Calculated properties

a mean-field microkinetic model on rev-vdW-DF2 (worse than guessing on published processes) run on thermal ALD of CoSi2 on Si-terminated CoSi2(111) from CoCp(CO)2, then SiCl4, then H2, doses: 10 Pa for 2 s then 100 Pa for 10 s then 100 Pa for 10 s, with 5 s purges (remark: this model missed its lab check; growth from the precursor alone may be false; the model has no sink for the precursor's carbon, so any that stays limits growth; no growth of CoSi2, with solid SiO2 favoured; that may be false, as this functional puts deposition too far uphill) finished: net growth per cycle (GPC) of Co at 100 °C = 0.00 atoms/nm², net growth per cycle (GPC) of Si at 100 °C = 0.00 atoms/nm²
a mean-field microkinetic model on rev-vdW-DF2 (worse than guessing on published processes) run on thermal ALD of Co on Co(0001) from Co(tmeda)Cl2, then O2, then NH3, doses: 10 Pa for 2 s then 100 Pa for 10 s then 100 Pa for 10 s, with 5 s purges, tmeda: tetramethylethylenediamine (remark: this model missed its lab check; depends on steps whose barriers are unknown; may miss an oxide, with no Hubbard U; the model has no sink for the precursor's carbon, so any that stays limits growth; no growth of Co, with solid C favoured; that may be false, as this functional puts deposition too far uphill) finished: net growth per cycle (GPC) of Co at 200 °C = 0.00 atoms/nm²
a mean-field microkinetic model on optB88-vdW//rev-vdW-DF2 (worse than guessing on published processes) run on thermal ALD of CoSi on Co/Si-terminated CoSi(100) from Co(iPr-dad)2, then SiH4, doses: 10 Pa for 2 s then 100 Pa for 10 s, with 5 s purges, iPr-dad: 1,4-diisopropyl-1,4-diazabutadiene (remark: this model missed its lab check; the model has no sink for the precursor's carbon, so any that stays limits growth; no growth of CoSi, with solid SiC favoured; that may be false, as this functional puts deposition too far uphill) finished: net growth per cycle (GPC) of Co at 300 °C = 0.00 atoms/nm², net growth per cycle (GPC) of Si at 300 °C = 0.0090 atoms/nm²